Simulation summary

| Formula | Symmetry | System | Functional | Remark | Result |
|---|---|---|---|---|---|
| amorphous In-Ga-Zn-O (In:Ga:Zn = 1:4:1) | - | O atom (bonded to 1 In, 1 Ga and 2 Zn; 3.96 Å from the defect) at an O vacancy holding one H (charge +1; as H on metal; the missing O was bonded to 1 In, 1 Ga and 1 Zn; nearest metals Ga at 1.9 Å, In at 2.1 Å, Zn at 2.2 Å, Ga at 3.5 Å and Zn at 3.6 Å) | LAK on r2SCAN geometries | such values missed their lab check; a learned potential made the glass | ¹⁷O NMR quadrupolar coupling parameter C_Q -1.86 MHz |
| cubic copper | Fm-3m | Co_Cu-B_i pair, separated by 4.04 Å, 1 host atom adjacent to both, 6 Cu around B, 108-site supercell | RPBE on rescaled r2SCAN geometries | not checked against measurements; the lone B has another site of nearly the same energy | binding energy of the complex (positive if association is favoured) 0.028 eV |
| H-terminated InN(0001) apart from the reaction site | - | reaction C2H5* + H* → C2H6(g) (recombinative desorption) at two neighbouring top atoms (In-C2H5 and In-H), 0.75 ML H coverage, 1.30 nm² surface cell | RPBE//r2SCAN+rVV10 | not checked against measurements; its electronic state is in doubt | overall reaction energy, products separated -0.31 eV; pre-desorption reaction energy (to adsorbed products) -0.10 eV; desorption energy of the volatile product -0.21 eV |
| amorphous In-Ga-Zn-O (In:Ga:Zn = 3:2:1) | - | O atom (bonded to 2 In and 1 Ga at 1.82 to 2.15 Å), quenched sample no. 5, free of defects | r2SCAN with semicore states | such values missed their lab check; a learned potential made the glass | ¹⁷O NMR quadrupolar coupling parameter C_Q 3.67 MHz |
| rock-salt MgO with 8 Zn for Mg in 16 formula units | - | one quasi-random cell, stress-free, space group P1 | r2SCAN+rVV10 | not checked against measurements | computed VBM–CBM gap 2.74 eV |
| reaction Ni(iPr-dad)* → Ni* + iPr-dad* on Ni/Si-terminated NiSi(010) (axes b < a < c) | - | iPr-dad: 1,4-diisopropyl-1,4-diazabutadiene | rev-vdW-DF2 | - | r(Ni···N) of the scissile bond in the transition structure 3.15 Å; rigid-slab imaginary frequency at the first-order saddle point, given as a positive number 56 cm-1; net Bader charge on the adsorbate in the activated complex -1.66 e; change in forward activation energy on including zero-point energy -0.02 eV |
| Ru(0001) covered by a quarter monolayer of hcp-hollow O in a (2×2) structure | - | band of the bend of CH bonded to two C and Ru (the 6th highest in wavenumber of 7 such; 4 modes per cell) at the reacting site after the step RuCp2 → Ru(C5H5)* + C5H5*, cell area 1.0 nm² | PBEsol | not checked against measurements; the product may have lower forms | per-cell infrared absorption intensity for light polarized normal to the surface 0.3 km/mol |
| the second transition state in the aqueous cleavage of the Ge-Ge bond of Ge(GeH3)2(OH)-GeH3 (a cluster model of germanium) by water (helped by NH3) | - | 3 further explicit waters, etchant at 1 mol/L, associative path; at this point: Ge-Ge breaks | ωB97M-V/SMD//B3LYP-D4 | - | Wiberg bond index of the Ge–Ge bond to the leaving group 0.33; partial charge on the central Ge from IAO population analysis 0.79 e; IAO charge on the leaving Ge -0.29 e |
| a Ge vacancy near the interface of SiO2 on Si0.5Ge0.5(001) strained to Si | - | 9.1 Å into the Si0.5Ge0.5 from interface 2, at a site bonded to 2 Ge + 2 Si, Fermi level at the VBM of Si0.5Ge0.5, against Ge | HISS | one site in one model; not converged with the cell's size; not checked against measurements | E_form(q = -1) 4.45 eV |
| Aurivillius-phase SrBi2Ta2O9 | Cmc21 | Ce on Ta's site | HSE06 | not checked against measurements | maximum stable charge state 1 e; lowest stable charge state -1 e |
| substitutional Zn on the Al site at the Σ3 (111)[1-10] symmetric tilt grain boundary of CsCl-type NiAl | - | one segregated atom for every 0.57 nm² of boundary | PBEsol | not checked against measurements; the fracture surfaces are metastable | Rice-Wang embrittlement energy per solute atom, signed negative for embrittlers and positive for cohesion enhancers, solute at its lowest-energy site on either fracture surface -0.31 eV |
| amorphous In-Zn oxide (In:Zn = 2:1) | - | O atom (bonded to 4 In at 2.18 to 2.23 Å), defect-free, quenched sample 3 | LAK on r2SCAN geometries | such values missed their lab check; a learned potential made the glass | ¹⁷O NMR quadrupolar coupling parameter C_Q -1.56 MHz |
| ferroelectric orthorhombic (Pca2_1) Hf0.5Zr0.5O2(001) sandwiched between RuAl(110) electrodes under short-circuit conditions | - | 8 cation planes thick, ordered alloy, CsCl-type RuAl strained to fit the film, abrupt single-domain model, polarization counted from cubic fluorite, with 1/2 H added for each outermost cation at its top interface, at the top electrode | spin-polarized r2SCAN+rVV10 on geometries relaxed without spin | the same calculation in r2SCAN+rVV10 missed its lab check; includes any change in the interface's bonding | Δφ_Bn on switching P from pointing toward the electrode to pointing away from it -0.43 eV |
| β-Si3N4 | P63/m | Hf on Si's site next to a vacancy of N, on the N site with 3 Si neighbours at a mean 1.73 Å, net spin 0 μB at charge -1 and 1 μB at charge -2, in a metastable form at charge -2 | r2SCAN | such values missed their lab check | free-to-bound emission linewidth at 0 K (hole capture in charge state -2) 0.52 eV |
| V_O near the a-HfO2/1L-WSe2 interface | - | in a-HfO2, 3.2 Å from interface 1, site bonded to 3 Hf, E_F at the monolayer WSe2 VBM, referenced to molecular O2 | HISS | one site in one model; the defect moves or rebonds away from this site; not checked against measurements | E_form(q = +1) 4.33 eV; E_form(q = 0) 6.19 eV |
| second transition state in the aqueous acid hydrolysis of the In-As bond of In(OH)2(H2O)-AsH2 (a cluster model of InAs) by H3O⁺ | - | 3 further explicit waters, etchant at 1 mol/L, hydrolysis; at this point: In-As breaks | ωB97M-V/SMD//B3LYP-D4 | - | In-As Wiberg bond order (bond to the leaving group) 0.24; IAO charge on the leaving As 0.20 e |